DFT results

[PBEsol] perovskite-phase BaZrO3 with 1 lanthanum and 1 lithium co-substituted for barium in every 8 formula units, unstressed, most stable arrangement identified, Pm space group, pseudo-cubic notation with a ≤ b ≤ c (remark: the same calculation in PBEsol on the r2SCAN+rVV10 structure missed its lab check): ε∞ along a = 4.90, optical dielectric constant along the b axis = 4.88, ε^∞_cc = 4.88
[LDA] B1 MgO in which 1 Mg atoms are replaced by Al and 1 O atoms by N, in 16 formula units, zero-stress geometry in I4mm, lowest-energy atomic arrangement found, axes chosen so that apc ≤ bpc ≤ cpc (remark: the same calculation in PBEsol on the r2SCAN+rVV10 structure missed its lab check): ε∞ along a = 3.25, optical dielectric constant along the b axis = 3.23, ε^∞_cc = 3.23
[PBEsol] a (111) superlattice of rock-salt MgO and ZnO, 2 and 1 cation planes in turn, stress-free, space group P-3m1, pseudocubic axes a ≤ b ≤ c (remark: the same calculation in PBEsol on the r2SCAN+rVV10 structure missed its lab check): ε∞ along a = 3.73, optical dielectric constant along the b axis = 3.73, ε^∞_cc = 3.73
[PBEsol on r²SCAN+rVV10 geometries] perovskite BaZrO3 with 2 Hf for Zr in 8 formula units, one quasi-random cell, stress-free, space group Cmcm, pseudocubic axes a ≤ b ≤ c (remark: this method missed its lab check; its symmetry isn't settled): ε∞ along a = 4.88, optical dielectric constant along the b axis = 4.88, ε^∞_cc = 4.88
[PBEsol] rutile TiO2 with 1 Bi for Ti and 1 interstitial H in 16 formula units, lowest arrangement found, stress-free, space group P1, the ideal rutile cell's axes a ≤ b (remark: the same calculation in PBEsol on the r2SCAN+rVV10 structure missed its lab check; the rutile cell can't hold a distortion that may lower it): ε∞ along a = 7.13, optical dielectric constant along the b axis = 7.17, ε^∞_cc = 8.44
[PBEsol on r²SCAN+rVV10 geometries] rutile cell of 16 TiO2 formula units in which 1 Lu and 1 Ta occupy Ti sites, lowest in energy of the arrangements tried, relaxed to σij = 0, Cm space group, indexed on the ideal rutile cell with a ≤ b (remark: this method missed its lab check; the rutile cell can't hold a distortion that may lower it): ε∞ along a = 6.96, optical dielectric constant along the b axis = 6.96, ε^∞_cc = 8.21
[PBEsol on r²SCAN+rVV10 geometries] Al-doped rock-salt MgO with 2 Mg vacancies (4 Al for Mg in 16 formula units), zero-stress geometry in C2/m, lowest-energy atomic arrangement found, axes chosen so that apc ≤ bpc ≤ cpc (remark: this method missed its lab check): ε∞ along a = 3.13, optical dielectric constant along the b axis = 3.09, ε^∞_cc = 3.10
[LDA] rock-salt-structured BaO with Ba-site Ca substitution (1 in 16 f.u.), R3m, stress-free, axes apc ≤ bpc ≤ cpc (remark: the same calculation in PBEsol on the r2SCAN+rVV10 structure missed its lab check): ε∞ along a = 4.29, optical dielectric constant along the b axis = 4.29, ε^∞_cc = 4.29
[LDA] rock-salt-structured CaO with Ca-site Ba substitution (4 in 16 f.u.), single SQS, zero stress, space group P1, pseudocubic axes with a ≤ b ≤ c (remark: the same calculation in PBEsol on the r2SCAN+rVV10 structure missed its lab check): ε∞ along a = 4.20, optical dielectric constant along the b axis = 4.07, ε^∞_cc = 4.07
[LDA] a (110) superlattice of perovskite SrZrO3 and BaZrO3, 1 and 1 cation planes in turn, stress-free, space group P42mc, pseudocubic axes a ≤ b (remark: the same calculation in PBEsol on the r2SCAN+rVV10 structure missed its lab check): ε∞ along a = 4.80, optical dielectric constant along the b axis = 4.80, ε^∞_cc = 4.83
[PBEsol on r²SCAN+rVV10 geometries] SrZrO3 perovskite (1 Zn_Zr + 1 O vacancy per 8 f.u.), lowest-energy configuration found, zero stress, space group P1, pseudocubic axes with a ≤ b ≤ c (remark: this method missed its lab check): ε∞ along a = 4.54, optical dielectric constant along the b axis = 4.59, ε^∞_cc = 4.61
[LDA] rock-salt MgO with 12 Be for Mg in 16 formula units, lowest arrangement found, stress-free, space group C2/m, pseudocubic axes a ≤ b ≤ c (remark: the same calculation in PBEsol on the r2SCAN+rVV10 structure missed its lab check; the rock-salt cell is probably only metastable; the structure is a saddle, not a minimum): ε∞ along a = 3.44, optical dielectric constant along the b axis = 3.44, ε^∞_cc = 3.48
[PBEsol] B1 MgO in which 2 Mg atoms are replaced by Al and 2 O atoms by N, in 16 formula units, lowest arrangement found, stress-free, space group Fmmm, pseudocubic axes a ≤ b ≤ c (remark: the same calculation in PBEsol on the r2SCAN+rVV10 structure missed its lab check): ε∞ along a = 3.44, optical dielectric constant along the b axis = 3.44, ε^∞_cc = 3.41
[PBEsol] Ruddlesden-Popper Sr5Ti4O13, (001) film clamped to the lattice of LaNiO3, space group Ccce, the ideal Ruddlesden-Popper cell's axes a ≤ b (remark: the same calculation in PBEsol on the r2SCAN+rVV10 structure missed its lab check): ε∞ along a = 5.92, optical dielectric constant along the b axis = 5.92, ε^∞_cc = 5.60
[PBEsol] perovskite BaZrO3:Y,F (1 Y_Zr + 1 F_O per 8 f.u.), most stable configuration found, fully relaxed, monoclinic Cm, pseudocubic a ≤ b ≤ c (remark: the same calculation in PBEsol on the r2SCAN+rVV10 structure missed its lab check): ε∞ along a = 4.70, optical dielectric constant along the b axis = 4.80, ε^∞_cc = 4.80
[PBEsol] (111) BaTiO3/BaZrO3 perovskite SL, 3/1 cation-plane stacking, zero stress, P1 symmetry, pseudocubic a ≤ b ≤ c (remark: the same calculation in PBEsol on the r2SCAN+rVV10 structure missed its lab check; functionals give different space groups): ε∞ along a = 5.96, optical dielectric constant along the b axis = 5.91, ε^∞_cc = 5.80